Computed values

Formula  Theory  VBO (Zn2SnO4 relative to Ca2Pt3O8) [eV]  CBO (Zn2SnO4 relative to Ca2Pt3O8) [eV]
Imma Zn2SnO4(101) [spinel (111)] on R-3m Ca2Pt3O8(0001)  r2SCAN+rVV10 with HSE06 band edges  -1.00  -1.14